Calculated properties

formula  case  theory  remark  log10 of the rate constant of molecular desorption in s⁻¹ (150 °C)  log10 of the rate constant of molecular desorption in s⁻¹ (250 °C)  log10 of the rate constant of molecular desorption in s⁻¹ (350 °C)
amorphous SiO₂ with 4.1 OH/nm²  tetrakis(dimethylamido)hafnium adsorbed on a full inhibitor layer of pivalic acid (bound by tBuCOOH + OH* → C5H9O2* + H2O; 2.8 per nm²), simulation cell cross-section 1.45 nm²  transition-state theory on optB88-vdW//r2SCAN+rVV10  not checked against measurements; one patch of a glass that a learned potential made; the slab has a lower form; with estimated vibrations  6.8  9.2  10.8